Q: What does r²SCAN give for hexagonal SiC (4H, P6₃mc) containing 7.6×10²⁰ Sb atoms/cm³ in place of 1.56% of the Si atoms (periodic array of neutral dopants, site beside 4 C (hexagonal), at the undoped r2SCAN lattice, site symmetry 3m) (remark: not checked against measurements; another form is close in energy, and other methods may prefer it)?
A: The stress-free strain along c is 0.254 %, the fractional change in lattice spacing normal to c if the supercell were relaxed is 0.233 %, the linear lattice strain per unit dopant concentration is 3.18 Å3 and the theoretical band gap change due to dopant-induced lattice strain alone is -0.001 eV.

Task: estimate the r²SCAN-D4//ωB97X-D3(BJ) result for the gas-phase reaction HF + Si(OH)(OSiH3)3 → H2O + SiF(OSiH3)3 (second reactant: a molecular model of a lone silanol; surface modeled: silica) (remark: not checked against measurements).
Answer: enthalpy of activation at 298 K (singlet pathway, from separated reactants) 51.7 kJ/mol

Task: estimate the unimolecular rate theory on CCSD(T)//PBE0-D3(BJ) result for gaseous NbF5 (partial pressure 10 Pa in 100 Pa of N2) (remark: the same calculation in ωB97M-V missed its lab check on main-group rates; faster routes may be missing).
Answer: lg(k_upper / s⁻¹) at 100 °C, one-step unimolecular decomposition, sum over channels -55.3, lg(k_upper / s⁻¹) at 200 °C, one-step unimolecular decomposition, sum over channels -38.6, lg(k_upper / s⁻¹) at 300 °C, one-step unimolecular decomposition, sum over channels -28.7 and lg(k_upper / s⁻¹) at 400 °C, one-step unimolecular decomposition, sum over channels -21.8

Q: What does r²SCAN+rVV10 give for tetragonal (P42/nmc) HfO2 with In on 12.5% of the cation sites and Ta on 12.5% of the cation sites (stress-free, one quasi-random Hf24In4Ta4O64 cell) (remark: the tetragonal cell is distorted, and is tetragonal only on average)?
A: The average Bader charge of In is 2.02 e, the average Bader charge of Hf is 2.74 e, the average Bader charge of Ta is 3.02 e and the average Bader charge of O is -1.34 e.

Q: What does TASK on r²SCAN geometries give for SiGe:Al (F-43m, N_Al = 3.7×10²⁰ cm⁻³, 1.56% of Si sites) (ordered alloy, periodic dopants in charge state q = 0, undoped lattice parameters from r2SCAN, w/o SOC) (remark: the same calculation in HSE06 missed its lab check)?
A: The theoretical band gap change of the undoped host at the same hole concentration in a jellium background is 0.009 eV, the optical effective mass of the undoped host with the same number of holes in a jellium background is 0.273 m_0 and the unscreened plasma energy of the pristine host with as many holes and a uniform compensating background charge is 1.36 eV.

Task: estimate the r²SCAN on r²SCAN+rVV10 geometries result for a C atom (bonded to 3 H and C; one of 3 alike) of intact adsorbed GaEt3 on Si(100)-(2×1), with one OH and one H on each dimer, and every OH on the same side of the row (coverage 0.85 per nm²).
Answer: ground-state partial charge on C from Bader analysis 0.06 e, final-state partial charge on C from Bader analysis, including the charge of the core hole -1.09 e, core-hole-induced increase in the adsorbate's Bader electron count (overestimates CT) 0.08 and full span of initial-state C 1s XPS shifts within the set of like atoms (highest − lowest) 0.09 eV

Q: What does r²SCAN give for interstitial O in amorphous InGaZnO4 (cooled at 270 K/ps) (at a site where it rests at charge 0 as a peroxide ion, with O bonded to Zn at 2.00 Å, In at 2.09 Å, and O bonded to In at 2.12 Å, Zn at 2.27 Å, Zn at 2.32 Å, Fermi level at the conduction band minimum, against ½O2) (remark: a learned potential made the glass; not checked against measurements, and a related check on crystals missed; one site in one model; the holes would rather be in the valence band)?
A: The E_f (q = 0) is 0.67 eV.

Task: estimate the PBE0-D3(BJ)//ωB97X-D3(BJ) result for the gas-phase dissociative ionization e⁻ + Ga(NMe2) → Ga + NMe2⁺ + 2 e⁻ (remark: not checked against measurements; a ground state's spin is unsure; the ion is taken intact, though it has a lower isomer).
Answer: thermodynamic threshold (T = 0 K) 11.69 eV

Task: estimate the r²SCAN-D4//ωB97X-D3(BJ) result for gaseous ZnEt2(NHMe2) (name: (dimethylamine)diethylzinc) (remark: not checked against measurements; the ion is at best metastable).
Answer: VDE of the anionic complex of weakly interacting fragments 0.38 eV

Q: What does r²SCAN give for O segregated to the Σ75 (3 -4 0)/(2 -11 10) asymmetric grain boundary (52.2°) in fcc Ir (lowest-energy configuration found, 5.41 solute atoms/nm²) (remark: the solute changed the boundary's structure; a lower structure may exist)?
A: The d_min(O-Ir) is 1.87 angstrom, the mean net atomic charge of the O solutes from Bader analysis is -0.82 e and the mean Voronoi volume of the oxygen solutes is 13.5 Å3.

Q: What does transition-state theory on r²SCAN+rVV10 give for the reaction Si-N + H2S → Si-SH + H-N of one molecule with one Si-N bond in Si3N4 with an amorphous structure (for one representative 1.65 Å Si–N bond, attacked Si coordinated by 4 N, leaving N by 2 Si, Si–N–Si angle 129°) (remark: not checked against measurements; a learned potential made the glass; other bonds change too; the highest of 2 saddles; the attacked bond doesn't fully break; the search may have missed a lower form; no tunnelling or back reaction)?
A: The log10 of the attempt frequency in s⁻¹ at 900 °C, including the zero-point energy factor is 12.7.

Q: What does CCSD(T)//ωB97X-D3(BJ) give for the gas-phase dissociative electron attachment e⁻ + MoO2(OEt) → MoO(OEt) + O⁻ (remark: not checked against measurements; some of this molecule's thresholds have a large triples correction)?
A: The thermodynamic threshold (T = 0 K) is 5.04 eV.

Task: estimate the r²SCAN result for an In atom (bonded to 5 O at 2.13 to 2.18 Å) in amorphous In-Ga-Zn oxide (In:Ga:Zn = 2:1:3) (defect-free, quenched sample 1) (remark: such values missed their lab check, which had only other elements; a learned potential made the glass).
Answer: ¹¹⁵In quadrupole coupling C_Q (eQV_zz/h) 176 MHz and electric-field-gradient (EFG) asymmetry η 0.45

Task: estimate the LAK on r²SCAN geometries result for an O atom (bonded to 2 Ga and 1 Zn; 2.25 Å from the defect) at interstitial H (charge -1; as a hydroxyl; nearest metals Zn at 2.5 Å, Zn at 2.6 Å, In at 2.7 Å, Ga at 3.0 Å and Zn at 3.0 Å) in amorphous indium gallium zinc oxide with an atomic ratio of In:Ga:Zn = 1:3:6 (remark: such values missed their lab check; a learned potential made the glass; it may ionize in a larger cell; metals trap two of the electrons, and in HSE06 such forms are almost never as stable as charge +1; includes a lasting rearrangement of the glass; the sign means little, as η is near 1).
Answer: C_Q (e²qQ/h) of ¹⁷O -4.51 MHz

Q: What does transition-state theory with Eckart tunneling on PBE0-D3(BJ)//ωB97X-D3(BJ) give for the vapor-phase ligand metathesis of PtCl2(CO)2 with SiH2Cl2 giving PtHCl(CO)2 and SiHCl3 (remark: not checked against measurements)?
A: The base-10 logarithm of the limiting high-pressure rate constant k∞ in cm³ molecule⁻¹ s⁻¹ at 100 °C is -28.7, the base-10 logarithm of the limiting high-pressure rate constant k∞ in cm³ molecule⁻¹ s⁻¹ at 200 °C is -25.9, the base-10 logarithm of the limiting high-pressure rate constant k∞ in cm³ molecule⁻¹ s⁻¹ at 300 °C is -24.0 and the base-10 logarithm of the limiting high-pressure rate constant k∞ in cm³ molecule⁻¹ s⁻¹ at 400 °C is -22.7.

Task: estimate the r²SCAN on r²SCAN+rVV10 geometries result for As-substituted 2H-WSe2 (P63/mmc, 1% of Se replaced, N_As = 3.2×10²⁰ cm⁻³) (layered crystal in bulk form, neutral dopant superlattice, r2SCAN+rVV10 cell parameters of the undoped host, SOC excluded) (remark: the same calculation in HSE06 missed its lab check; the sampled k-points may miss some valleys).
Answer: optical effective mass of holes m*_opt 0.901 m_0 and unscreened plasma energy ħω_p 0.702 eV

Q: What does HSE06-D3(BJ)//r²SCAN+rVV10 give for the reaction MoCp2H2 → MoH(C5H5)2* + H* (MoCp2H2 = bis(cyclopentadienyl)dihydridomolybdenum) on amorphous TiO2 with 4.1 OH per nm² (1.46 nm² cell) (remark: not checked against measurements; one patch of a glass that a learned potential made)?
A: The ΔE_rxn (separated reactants → adsorbed products) is -0.03 eV.

Q: What does optB88-vdW//r²SCAN+rVV10 give for the reaction CoCp(CO)2 → C7H4CoO2* + H* (by C-H scission; CoCp(CO)2 = dicarbonyl(cyclopentadienyl)cobalt) at a full inhibitor layer of bis(dimethylamino)dimethylsilane (bound by SiMe2(NMe2)2 → SiC6H17N2* + ½ H2; 1.9 per nm²) on bare (0001) face of ruthenium (1.57 nm² periodic slab model) (remark: not checked against measurements; an unconfirmed saddle; the inhibitors move aside, over an unknown barrier)?
A: The ΔETS (vs. separated reactants) is 0.81 eV, the activation barrier from the adsorbed state is 1.47 eV and the transition-state destabilization by the inhibitor (positive if raised), inhibited minus uninhibited surface at their respective best sites is 3.23 eV.

Q: What does DLPNO-CCSD(T)/CBS//B3LYP-D4 plus ωB97M-V/SMD solvation give for the aqueous cleavage of the Si-H bond of Si(OSiH3)(SiH3)(OH)-H (a cluster model of silicon with oxygen) by HF (3 further explicit waters, etchant at 1 mol/L, associative path) (remark: this method missed its lab check)?
A: The Gibbs energy change ΔG for forming the prereaction complex from the separated reactants at 25 °C is 24.2 kJ/mol, the ΔG‡(TS1) relative to separated reactants (Si–F formation + 3 H transfers, 25 °C) is 69.2 kJ/mol, the relative Gibbs energy of the intermediate adduct (25 °C, separated reactants taken as zero) is 21.2 kJ/mol, the free-energy change at 25 °C on going from the separated reactants to the second transition state (in which Si–H breaks and 3 H transfers occur) is 79.4 kJ/mol and the G(product complex) − G(separated reactants) at 25 °C is -87.5 kJ/mol.

Task: estimate the r²SCAN result for a Ga atom (bonded to 4 O; 3.25 Å from the defect) at interstitial H (charge -1; as a hydroxyl; nearest metals Zn at 2.5 Å, Ga at 2.5 Å, Ga at 2.6 Å, Ga at 2.8 Å and Ga at 3.2 Å) in amorphous In-Ga-Zn oxide (In:Ga:Zn = 2:3:1) (remark: not checked against measurements; a learned potential made the glass; metals trap two of the electrons, and in HSE06 such forms are almost never as stable as charge +1; without the cell's charged background, about 0.2 eV higher per unit of positive charge; with the core hole its sign may differ).
Answer: Ga 1s binding energy shift without final-state effects, relative to the Ga average in the defect-free film 0.03 eV and ΔEB(Ga 1s, initial state) with respect to the same site in the defect-free cell 0.21 eV

Q: What does scalar-relativistic PBE0 give for an isolated pair of neutral Mo and Ru atoms (lowest electronic state found, relative to the separate atoms) (remark: not checked against measurements)?
A: The interaction energy at a separation of 0.7 Å is 895.6 eV, the interaction energy at a separation of 0.8 Å is 525.1 eV, the interaction energy at a separation of 0.9 Å is 305.2 eV, the interaction energy at a separation of 1 Å is 179.3 eV, the interaction energy at a separation of 1.1 Å is 106.2 eV and the interaction energy at a separation of 1.2 Å is 62.10 eV.

Task: estimate the HSE06-D3//r²SCAN+rVV10 result for CF4 adsorbed on hydroxylated monoclinic HfO2(-111), with 2.3 terminal OH, 2.3 bridging OH and 2.3 H2O per nm² (coverage 0.76 per nm², intact) (remark: not checked against measurements).
Answer: E_slab+ads − E_slab − E_ads,free -0.22 eV

Task: estimate the r²SCAN result for an O atom (bonded to 3 In and 1 Zn; 2.59 Å from the defect) at interstitial H (charge -1; as a hydroxyl; nearest metals Ga at 2.3 Å, In at 2.4 Å, Zn at 2.7 Å, In at 2.7 Å and Zn at 2.8 Å) in amorphous indium gallium zinc oxide with an atomic ratio of In:Ga:Zn = 2:1:2 (remark: such values missed their lab check; a learned potential made the glass; it may ionize in a larger cell; metals trap two of the electrons, and in HSE06 such forms are almost never as stable as charge +1).
Answer: C_Q (e²qQ/h) of ¹⁷O 2.26 MHz and electric-field-gradient (EFG) asymmetry η 0.48

Task: estimate the r²SCAN-D4//ωB97X-D3(BJ) result for the gas-phase ion-pair formation e⁻ + Y(SiH3)Cl2 → Y(SiH3)Cl⁺ + Cl⁻ + e⁻ (remark: not checked against measurements).
Answer: thermodynamic threshold (T = 0 K) 8.11 eV

Q: What does LAK on r²SCAN geometries give for an O atom (bonded to 3 Ga at 1.91 to 1.95 Å) in amorphous Ga-Zn oxide (Ga:Zn = 5:1) (defect-free, quenched sample 1) (remark: such values missed their lab check; a learned potential made the glass; the sign means little, as η is near 1)?
A: The C_Q (e²qQ/h) of ¹⁷O is -3.41 MHz.

Q: What does r²SCAN+SOC + a Boltzmann size-effect model give for rhodium phosphide (Rh2P) in No. 225 (orientation-averaged, single crystal, diffuse surface scattering (p = 0)) (remark: not checked against measurements; its bulk resistivity comes from a calculation that missed its lab check)?
A: The square-wire resistivity at 295 K and 5 nm linewidth is 22.3 μΩ-cm, the square-wire resistivity at 295 K and 10 nm linewidth is 13.2 μΩ-cm, the square-wire resistivity at 295 K and 20 nm linewidth is 8.50 μΩ-cm and the square-wire resistivity at 295 K and 50 nm linewidth is 5.67 μΩ-cm.

Q: What does r²SCAN+rVV10 give for rutile TiO2 codoped with 1 Ga_Ti and 1 Cl_O per 8 f.u. (lowest-energy arrangement identified, zero stress, space group Cm (No. 8)) (remark: not checked against measurements)?
A: The mean Ga–X distance (X = bonded atom) is 1.979 angstrom, the minimum first-shell bond length R_min of Ga is 1.904 angstrom, the effective CN of Ga atoms is 5.4, the Δr_max(Ga) from the ideal site is 0.22 angstrom, the mean Ti–X distance (X = bonded atom) is 1.935 angstrom and the minimum first-shell bond length R_min of Ti is 1.793 angstrom.

Task: estimate the HSE06 result for PdAl in P213 (remark: not checked against measurements).
Answer: ρ₀λ figure of merit in the constant-mean-free-path approximation 18.2 ×10⁻¹⁶ Ω m²

Q: What does HSE06 give for the same-plane divacancy V_2Se in freestanding 1L-SnSe (puckered phase) (remark: not checked against measurements)?
A: The complex binding energy (positive means attraction) for neutral pair from neutral constituents is 0.28 eV.

Task: estimate the PBEsol result for TiO2 (rutile) ((001) film clamped to the lattice of WO2, space group I-4, the ideal rutile cell's axes a ≤ b, single domain at 0 K and fixed strain) (remark: the same calculation in r2SCAN+rVV10 missed its lab check; undoped rutile TiO2 comes out much too soft).
Answer: directionally averaged static relative permittivity εr 47.0, total (electronic + ionic) out-of-plane dielectric constant 72.7, static dielectric constant ε0 in the a direction 34.1, b-axis static dielectric constant 34.1 and static dielectric constant along c 72.7

Q: What does r²SCAN-D4//ωB97X-D3(BJ) give for the gas-phase dissociative ionization e⁻ + BBr3(SMe2) → BBr3⁺ + Me2S + 2 e⁻ (remark: not checked against measurements)?
A: The thermodynamic threshold (T = 0 K) is 10.96 eV.

Task: estimate the PBE0-D3(BJ)//ωB97X-D3(BJ) result for the gas-phase reaction e + Ru(CO)(PH3) → PH3⁺ + Ru(CO) + 2e (remark: not checked against measurements; a ground state's spin is unsure).
Answer: thermodynamic threshold (T = 0 K) 11.07 eV